Simulation summary

According to HSE06 hybrid DFT, C16Co3CrNO14 [#11] (at 6 GPa) has a calculated minimum direct band gap of 2.961 eV.
At the r2SCANh level, Pb4Zn4S7Se [P3m1] (on the lattice of Pb4Cd4S7Se) shows a calculated minimum direct band gap of 1.380 eV.
At the rSCAN level, GaYO3 [#221] (fixed LaGaO3 cell) shows a calculated minimum direct band gap of 3.790 eV.
At the SCAN0 level, HHgOF [#31] shows a calculated minimum direct band gap of 2.668 eV.